Computed values

PET-OMAD-S (machine-learned potential) gives Sr2N [R-3m] (+1.6% uniaxial strain along [0001]) a lowest q = 0 optical phonon frequency ν_opt (minus sign if imaginary) of 102.0 1/cm.

PBE+D3(BJ) gives In4As3P [P-43m] (remark: doubtful) a lowest q = 0 optical phonon frequency ν_opt (minus sign if imaginary) of 48.28 1/cm.

DFT-PBE predicts that CaPd2As2 [I4/mmm] has a lowest q = 0 optical phonon frequency ν_opt (minus sign if imaginary) of 32.53 1/cm.

PET-OMat-S (machine-learned potential) predicts that AgCuCl2 [P3m1] (+2.4% biaxial strain in the (0001) plane) has a lowest q = 0 optical phonon frequency ν_opt (minus sign if imaginary) of 21.40 1/cm.